Calculated properties

According to DFT-r2SCAN, Co3WN5 (P3m1) has a heat of formation of -0.04 eV per atom.
At the r2SCAN+U+rVV10 level, YFeAsO6 (P-1) shows a heat of formation of -2.16 eV per atom.
According to r2SCAN+U, the lanthanum bismuth iron oxide LaBiFe4O9 (No. 26) has a heat of formation of -1.97 eV per atom.
According to DFT-r2SCAN, the copper ruthenium oxide Cu3RuO4 (No. 2) has a heat of formation of -0.81 eV per atom.
At the r2SCAN+rVV10 level, CsSbTe2 (No. 166) shows a heat of formation of -0.62 eV per atom.
At the DFT-r2SCAN level, the strontium niobium oxide Sr2Nb2O5 (No. 63) shows a heat of formation of -2.86 eV per atom.
At the r2SCAN+rVV10 level, YP (P-6m2) shows a heat of formation of -1.52 eV per atom. As measured, YP (NaCl type, Fm-3m) has a formation enthalpy of -73.7 kcal/mol, or -1.6 eV/atom.
At the r2SCAN+U+rVV10 level, FeTa3O6F6 (R3m) shows a heat of formation of -3.04 eV per atom.